Calculations on an O vacancy with added NH near the interface of amorphous HfO2 on amorphous In2O3 (a-HfO2 side of interface 1, d = 0.0 Å) with r²SCAN (remark: one site in one model; shallow levels aren't counted; the passivant doesn't stay bonded at the defect; includes a wider rearrangement of the stack; its depth differs with its charge) yield an energetically favored charge state with the Fermi level at the top of the valence band of amorphous In2O3 of 4 e and a stable defect charge for the Fermi level at the bottom of the conduction band of amorphous In2O3 of 0.00 e.